At the PBEsol on r2SCAN geometries level, the model's only Pt atom bonded to nine Pt and two Al in the electrode in a stack of Pt(111)/a-Al$_{2}$O$_{3}$/Pt(111) (remark: atoms' shifts narrowly missed their lab check; one small model of the interface) shows a Pt 4f XPS chemical shift in the initial-state picture, measured from the mean line position inside the electrode of -0.28 eV.